PBE0-D3(BJ) predicts that the gas-phase reaction ZnH(OtBu) → ZnH + OtBu (remark: not checked against measurements) has a bond dissociation enthalpy at 298 K of 353.0 kJ/mol and a reaction entropy at 298 K and 1 bar of 152 J/(mol K).